DFT results

Formula; Space group; Method; Remark; Mixing enthalpy with respect to Pm In₃Ga₃As₅Sb and Pm In₃Ga₃P₅Sb [meV per atom]
In₃Ga₃AsP₄Sb; No. 6; HSE03; doubtful: it includes the strain energy of another functional's geometry; 2.765